With r²SCAN+rVV10, we obtain for Ba2GeSbTe5 [Cmc21] a size of the Sb NMR quadrupolar coupling C_Q of 131 MHz and a highest-frequency Sb NQR line of 37.0 MHz.